* polar orthorhombic hafnium dioxide (space group Pca2₁, #29), O vacancy (V_O), charge -1, spin 1/2, on the O site with 4 Hf at a mean 2.18 Å, about C1 symmetry, nucleus: Hf with 7 O at 2.03 to 2.26 Å, 5.86 Å from the atom with the most spin: PBEsol on HSE06 geometries (remark: hardly checked against measurements for such a metal; the electron may be partly the host's own; the orbital term is left out, and may be large; the isotropic part lacks core polarization) ¹⁷⁷Hf Fermi contact hyperfine interaction 11.8 MHz, axial part (A∥ − A_iso)/2 of the ¹⁷⁷Hf hyperfine tensor 0.44 MHz